Simulation summary

Sn2SrTe3 (P-3m1) by HSE12 => volume 34 Å³/atom